DFT results

| Compound | System | Method | Remark | Height relative to the topmost heavy atom of the surface before adsorption [Å] |
|---|---|---|---|---|
| CoSi₂(111) (bare, Si-Co-Si termination) | O atom (bonded to C; O-C 1.18 Å) of intact adsorbed CoCp(CO)2, adsorption density 0.91 nm⁻² | r2SCAN+rVV10 | partly dissociated, with a bond stretched by over 18% | 2.4 |
| clean Ir(111) surface | F atom (bonded to Mo; F-Mo 1.86 Å) of intact adsorbed MoF6, adsorption density 0.98 nm⁻² | r2SCAN+rVV10 | partly dissociated, with a bond stretched by over 18% | 4.1 |